Computed values

crystal & space group & system & functional & remark & result \\
\hline
dissociation of aqueous [TaO(C$_2$HO$_4$)(C$_2$O$_4$)(H$_2$O)$_2$] into H⁺ and [Ta(C$_2$O$_4$)$_2$(OH)$_2$(H$_2$O)]⁻ & - & ligand, in any protonation state: oxalate & r2SCAN-D4/SMD//B3LYP-D4 with no outer waters and a literature proton hydration energy & the same calculation in ωB97M-V/SMD missed its lab check; the method's mean absolute error on like measurements is 4.0 log units & pKa value at 25 °C -8.8 \\
migration of the N atom deeper into Nb at its (110) surface & - & 1.6 N atoms/nm², from the lowest-energy site within 2.15 Å below the surface to the lowest-energy site at a depth of 2.15–4.3 Å & rev-vdW-DF2 & this method missed its lab check & overall classical barrier height (ZPE excluded) 1.55 eV; zero-point energy correction to the barrier -0.03 eV; preexponential factor A at 300 °C 8.4e+12 s⁻¹ \\
borosilicate glass (BSG) with 4 B atoms per 15 Si atoms (Si$_{30}$B$_8$O$_{72}$ cell) & - & one He atom, at one cell's bottleneck, in a ring of 8 Si, 3 B and 11 O atoms, centred 1.99 Å from the nearest atom of the undisturbed glass, closest contact He to O 2.34 Å & r2SCAN on r2SCAN+rVV10 geometries & not checked against measurements; the glass is a bond-switching model & permeation barrier (highest point on the lowest-barrier path through the glass, relative to the free gas) 0.25 eV; diffusion barrier (highest point on the lowest-barrier path through the glass, relative to the lowest-energy site) 0.26 eV \\
ordered Hf$_{0.5}$Zr$_{0.5}$O$_2$ & Pc & Al–vacancy defect pair (AlZr–VO), polar orthorhombic phase, Hf and Zr in alternate (001) planes, charge 0, spin 1/2, on the O site with 2 Hf and 2 Zr at a mean 2.19 Å, about C1 symmetry, nucleus: Hf with 6 O at 2.03 to 2.23 Å, 3.52 Å from the atom with the most spin & PBEsol on HSE06 geometries & hardly checked against measurements for such a metal; the isotropic part lacks core polarization & isotropic hyperfine coupling constant of ¹⁷⁷Hf 88.2 MHz; ¹⁷⁷Hf anisotropic hyperfine parameter b (A∥ = a + 2b) 10.4 MHz \\
reaction of H$_2$F$_3$⁻(aq) with the low-k SiOCH model cluster Si(OSiH$_3$)(CH$_3$)$_2$-OSiH$_3$ that cleaves the Si–O bond & - & with 3 extra explicit water molecules and 1 M etchant, via an associative route other than the lowest route identified & PBE0-D3(BJ)/SMD//B3LYP-D4 & this method missed its lab check & ΔG‡ at 25 °C (maximum rise in G from the reactants or any prior minimum) 83.7 kJ/mol \\
interstitial O near the interface of Al2O3 on GaN(0001) & - & 3.8 Å into the amorphous Al2O3 from interface 1, the Ga face, (0001), of GaN against Al2O3, bonded to 2 Al + 1 Ga at charge 0, bonded to 2 Al + 1 Ga at charge -2 & HSE & one site in one model; a metastable level; the defect moves or rebonds away from this site; this method missed its lab check & energy of the 0/-1 transition level relative to the valence-band edge of GaN 1.32 eV; conduction band minimum of GaN minus the (0/-1) charge transition level 1.89 eV; thermodynamic transition level ε(0/-1) relative to the valence band maximum of amorphous Al$_2$O$_3$ 1.86 eV; trap depth below the conduction band of amorphous Al$_2$O$_3$, 0/-1 transition 3.58 eV \\
bare Ta(110) & - & Si atom (in H3NSi3; bonded to H, N and Si, and to 3 Ta of the surface; one of 2 alike) of reacted trisilylamine (split into H3NSi3 (on Ta) and 6 × H (on Ta)), coverage 0.81 per nm² & r2SCAN+rVV10 & other products may be lower & bonded Si–H distance 1.49 Å; bonded Si–N distance 1.89 Å; bonded Si–Si distance 2.50 Å; minimum Si–Ta bond distance to the substrate 2.61 Å; Si-Ta bond length to surface (max) 2.72 Å; z − z(top heavy atom of the adsorbate-free surface) 2.1 Å \\
gas-phase reaction CpRh(C4H6) + HI → Rh(CH$_2$CHCHCH$_2$)I + C5H6 & - & - & transition-state theory with Eckart tunneling on ωB97M-V//ωB97X-D3(BJ) & this method missed its lab check on rates & log10 of the bimolecular rate constant in cm³/(molecule·s) at 100 °C (high-pressure limit) -23.9; log10 of the bimolecular rate constant in cm³/(molecule·s) at 200 °C (high-pressure limit) -21.8; log10 of the bimolecular rate constant in cm³/(molecule·s) at 300 °C (high-pressure limit) -20.4; log10 of the bimolecular rate constant in cm³/(molecule·s) at 400 °C (high-pressure limit) -19.4 \\
transition state of the first step in aqueous-phase Si-N cleavage of the SiCN model compound SiF$_3$-NHCH$_3$ by H2O & - & 3 further explicit waters, in pure water, associative path; at this point: Si-O forms & ωB97M-V/SMD//B3LYP-D4 & - & WBI of the Si–N bond to the leaving group 0.88; partial charge on the central Si from IAO population analysis 2.06 e; IAO charge on the leaving N -0.90 e; Wiberg bond order of the Si–O bond being formed 0.03 \\
oxidative addition step Ir(acac)(CO)$_2$ (g) + H$_2$S (g) → IrH(acac)(SH)(CO)$_2$ (g) & - & acac: acetylacetonate & PW6B95-D3(BJ)//ωB97X-D3(BJ) & the same calculation in ωB97M-V missed its lab check on activation energies & Δ‡H at 298 K (singlet PES, referenced to separated reactants) 85.9 kJ/mol \\
zinc-blende gallium arsenide & F-43m & Se–vacancy defect pair (SeAs–VAs), net magnetization 1 μB (q = +1), 0 μB (q = 0) & DD-r2SCAN & one charge is never the lowest (negative U); from an extrapolated curve; such values missed their lab check & Franck–Condon relaxation energy in charge state +1 after a vertical transition from charge state 0 0.47 eV \\
cubic carbon (C) & Fd-3m & S-vacancy complex (SC–VC), charge-state-specific ground-state geometry & r²SCAN & - & defect relaxation volume in charge state -1 at E$_F$ = E$_{VBM}$ 3.0 Å^3; V$_{rel}$ (q = -1, E$_F$ = CBM) 2.2 Å^3; gradient of formation energy against tensile biaxial strain, (001) plane, charge -1, p-type limit (E$_F$ at VBM) -153 meV/%; strain sensitivity of the defect formation energy under [110] uniaxial tensile stress, signed minimum over orientations (q = -1, Fermi level at VBM) -202 meV/%; upper limit over orientations of the formation energy vs. tensile strain slope, uniaxial stress along [110], charge -1, Fermi energy at the valence band edge 51 meV/% \\
rock-salt magnesium oxide & - & interstitial O (O$_{i}$), net magnetization 0 μB (q = 0), 1 μB (q = -1) & DD-r2SCAN & a lower electronic state was found; one charge is never the lowest (negative U); such values missed their lab check & Franck–Condon relaxation energy in charge state 0 after a vertical transition from charge state -1 3.41 eV; S (q = 0, from the q = -1 geometry) 31; effective phonon energy at charge 0, 0/-1 configuration coordinate 116 meV; effective phonon energy at charge -1, 0/-1 configuration coordinate 77 meV; PL FWHM (0 K, hole capture, initial charge -1) 0.98 eV \\
amorphous-phase SnO$_2$ & - & reaction Sn-O + NH3 → Sn-NH2 + H-O of one molecule with one Sn-O bond, for a single typical 2.12 Å bond, target Sn 6-fold coordinated by O, leaving O 4-fold by Sn at 95°, 100° and 117° to the bond & rev-vdW-DF2 on r2SCAN+rVV10 geometries & barely checked against measurements; a learned potential made the glass; other bonds change too; probably about 0.2 eV too low, to judge by coupled cluster on molecules; the search is unsure in glasses with a metal; includes the molecule's move from another atom, where it may react more easily & activation barrier ΔE‡ referenced to the molecule's most stable precursor state at the bond 1.08 eV \\
aqueous etch step in which HF breaks the Si-N bond of SiF$_2$-NH in silicon nitride modeled as the ring cluster SiF$_2$NH(SiH$_2$NH) & - & 3 extra explicit H2O, [etchant] = 1 M, associative pathway & ωB97M-V/C-PCM//B3LYP-D4 & this method missed its lab check; the change with temperature is unreliable; ωB97M-V's Si-N barriers are far below those from measured etch rates & log10 of the Eyring rate constant per bond (s⁻¹) at 80 °C and 1 M etchant 6.0 \\
the reaction cyclo[CCCH2CH2CHCHCH2CH2]* → cyclo[CCCH2CH2CCHCH2CH2]* + H* on Ir(100) & - & - & rev-vdW-DF2 & this method missed its lab check & energy barrier for the surface reaction from the adsorbed initial state 0.19 eV \\
chlorinated α-Al2O3(0001), with 5.1 terminal Cl and 5.1 bridging OH per nm² & - & recoil ejection of AlCl from the surface, kick along the outward normal to the group fragment of 1 Al and 1 Cl as a whole, which has 3 Al-O bonds to the surface and whose Al lies 2.09 Å below the highest atom, 1.37 nm² cell at 0 K & r²SCAN & not checked against measurements & frozen-atom removal energy (to take neutral fragment of 1 Al and 1 Cl far away with every atom frozen) 10.96 eV \\
Zr–O bond cleavage in Zr(OH)$_2$F-OZr(OH)$_3$ (a cluster model of ZrO$_2$) by H$_2$O$_2$ in aqueous solution with the reagent's O–O bond left intact & - & 3 additional explicit water molecules, 1 M etchant, pathway in which the metal first binds the incoming group & r2SCAN-D4/SMD//B3LYP-D4 & this method missed its lab check; the metal has fewer neighbors than in many solids, so may react far more easily than its film; the metal may hold too few waters; ωB97M-V's barriers on metals are below measured ones; forms with a further bridge, which can be much lower, were left out & ΔG‡ at 25 °C (maximum rise in G from the reactants or any prior minimum) 47.8 kJ/mol; log10 of the Eyring rate constant per bond (s⁻¹) at 25 °C and 1 M etchant 4.4 \\
elementary step Al(C$_2$H$_5$)$_3$I* → Al(C$_2$H$_5$)$_2$I* + C$_2$H$_5$* on the Al-terminated D0₂₃-ZrAl$_3$(110) slab & - & - & harmonic transition-state theory on optB88-vdW//rev-vdW-DF2 & the same calculation in rev-vdW-DF2 missed its lab check on barriers; an earlier saddle may be higher; a reactant or product has no intact minimum & log10(k$_1$/s⁻¹), forward step, T = 200 °C 7.4; log10(k$_1$/s⁻¹), forward step, T = 300 °C 8.2; log10(k$_1$/s⁻¹), forward step, T = 400 °C 8.8 \\
monoclinic zirconia & P2$_1$/c & Ca–Nb defect pair (CaZr–NbZr), charge-state-specific ground-state geometry & r²SCAN & the pair may not be bound; the supercell may bias an open shell's anisotropy; not checked against measurements & gradient of formation energy against tensile biaxial strain, (001) plane, charge -3, p-type limit (E$_F$ at VBM) -237 meV/%; formation energy change per unit tensile strain under [100] uniaxial stress, q = -3, E$_F$ at the valence band maximum -169 meV/% \\
phosphosilicate glass with one P to eight Si (modelled as Si32P4O74) & - & reaction Si-O + CH3OH → Si-OCH3 + H-O of one molecule with one Si-O bond, at one 1.63 Å bond picked for a low transition state and for a low product, with the attacked Si bonded to 4 O, and the leaving O to 2 Si at an angle of 126° to the bond, at the transition state & r2SCAN+rVV10 & the glass is a bond-switching model & imaginary frequency (rest of the glass fixed) 762 cm^-1; distance between the attacked Si and the leaving O 2.00 Å; separation between the Si under attack and the incoming molecule's O 1.75 Å; interatomic distance between the reacting molecule's O and the migrating H 1.18 Å; distance between the leaving-group oxygen and the transferring hydrogen 1.23 Å \\
amorphous Ga-Zn-O with Ga:Zn = 2:1 & - & Zn atom (bonded to 3 O and 1 H; to 4 O without the defect; 1.84 Å from the defect) at an O vacancy holding one H (charge +1; as H on metal; the missing O was bonded to 2 Ga and 1 Zn; nearest metals Zn at 1.9 Å, Ga at 2.0 Å, Ga at 2.5 Å, Ga at 3.1 Å and Ga at 3.2 Å) & r²SCAN & not checked against measurements; a learned potential made the glass; without the cell's charged background, about 0.2 eV higher per unit of positive charge; with the core hole its sign may differ & initial-state zinc 1s core-electron binding energy minus its mean value in the film without defects 1.27 eV; change in the atom's initial-state Zn 1s binding energy on introducing the defect 0.97 eV \\
hexagonal AlCTa$_2$ & P6$_3$/mmc & diffusion of interstitial B, equilibrium site: B substitutes for C and expels it, highest-energy transition state for migration within the (001) plane, coordination of B is 3 Al, 2 Ta & r²SCAN & - & net Bader charge of boron -2.06 e; QTAIM atomic basin volume of B 16.6 Å^3 \\
the reaction AlCl3* → AlCl2* + Cl* on Al-terminated RuAl(100) precovered with 1.9 dmbd per nm² & - & 1.61 nm² cell, dmbd: 2,3-dimethylbutadiene & harmonic transition-state theory on r2SCAN+rVV10//rev-vdW-DF2 & the same calculation in rev-vdW-DF2 missed its lab check on clean surfaces' barriers; the saddle has no imaginary mode on a rigid slab; the layer rearranges into a higher form than its reference, and a lower one may exist; may be too fast, as any rise to the separated fragments isn't counted & log10(k$_1$/s⁻¹), forward step, T = 200 °C 0.5; log10(k$_1$/s⁻¹), forward step, T = 300 °C 2.7; log10(k$_1$/s⁻¹), forward step, T = 400 °C 4.2; log10 of the unblocked reaction probability per gas-surface encounter at 300 °C (no blocking by the layer) 0.0 \\
the transition state of the gas-phase abstraction Ga(CH3)3 + NH2 → Ga(CH2)(CH3)2 + NH3 & - & doublet path & ωB97X-D3(BJ) & - & r_C–H (breaking bond) 1.36 Å; C-H Mayer bond order (breaking bond) 0.54; length of the developing nitrogen–hydrogen bond 1.39 Å; Mayer bond order of the incipient N···H bond 0.36 \\
an intermediate of the gas-phase ligand exchange Ir(acac)3 + BH3 → IrH(acac)2 + BH2OC(CH3)(CHC(CH3)(O)) & - & singlet, with both the old and the new bonds; acac: acetylacetonate & ωB97M-V//ωB97X-D3(BJ) & not checked against measurements & ΔH_298 with respect to the isolated reactants -84.7 kJ/mol \\
reactant complex of the gas-phase protolysis Sc(Me-amd)Cp2 + N2H4 → Sc(NH2NH)Cp2 + HMe-amd & - & singlet; HMe-amd: N,N'-dimethylacetamidine, Me-amd: N,N'-dimethylacetamidinate & ωB97X-D3(BJ) & - & d(H–N) for the bond formed by the reaction 2.53 Å; H-N Mayer bond order (bond formed by the reaction) 0.00 \\
interstitial H near the interface of HfO2 on Ge(001) & - & 0.2 Å into the amorphous HfO2 from interface 1, the upper (001) face of Ge against HfO2, bonded to 1 O at charge +1, bonded to 1 O at charge -1 & TASK & one site in one model; a metastable level in HSE06; includes a wider rearrangement of the stack; the H stays a proton, with its electrons on the stack's own atoms; the same calculation in HSE06 missed its lab check & Fermi energy relative to the Ge VBM at which charge states 0 and -1 are equally stable 0.27 eV \\
an O vacancy with added NH near the interface of amorphous SiO2 on amorphous InGaZnO4 & - & 6.4 Å into the amorphous InGaZnO4 from interface 1 & TASK & one site in one model; the glass itself may hold the carrier; the passivant doesn't stay bonded at the defect; a nearby site is lower; a lower state of another sort isn't counted; includes a wider rearrangement of the stack; an unsure charge correction; the same calculation in HSE06 missed its lab check & thermodynamic transition level ε(+6/+3) relative to the valence band maximum of amorphous InGaZnO$_4$ 0.45 eV \\
GaN(0001) with 75% of the surface Ga atoms terminated by NH$_2$ and 25% by NH$_3$, after replacement of 2.9 NH$_2$/nm² with Cl & - & reaction NH2(surface) + 1/2 Cl2(g) → Cl(surface) + 1/2 N2(g) + H2(g), cell area 1.05 nm² & RPBE//r2SCAN+rVV10 & not checked against measurements; the polar slab has an unscreened field & mean ΔE$_{rxn}$ from zero up to this coverage -1.18 eV \\
SiH(CH$_3$)$_3$ on CH$_3$-precovered Ru(0001) (5.9 CH$_3$/nm²) & - & A = 1.02 nm² & rev-vdW-DF2 & an adsorbed state may be short-lived & net charge of the adsorbed species by Bader analysis 0.04 e; change in work function due to adsorption -0.18 eV; wavenumber of the stiffest harmonic adsorbate mode 3035 cm^-1 \\
monoclinic HfO$_2$ (P21/c) alloyed with Ca and W at 3.12% and 3.12% of the metal sites, respectively & - & no applied stress, one SQS realization with cell contents Hf$_{30}$CaWO$_{64}$ & GGA-PBEsol & not checked against measurements & pseudocubic short-axis length 5.102 Å; intermediate pseudocubic lattice parameter 5.180 Å; longest pseudocubic lattice constant 5.269 Å \\